First-principles data

amorphous SiO2 with 4.1 OH per nm², bis(ethylcyclopentadienyl)ruthenium adsorbed on a full inhibitor layer of pivalic acid (bound by tBuCOOH + OH* → C5H9O2* + H2O; 2.8 per nm²), less one molecule per cell,, 1.45 nm² cell, gas at 10 Pa | transition-state theory on rev-vdW-DF2//r²SCAN+rVV10 (remark: not checked against measurements; one patch of a glass that a learned potential made; the slab has a lower form; with estimated vibrations) | log10(equilibrium coverage) of the molecularly adsorbed species at 250 °C, as a fraction of sites and with reactions neglected -6.6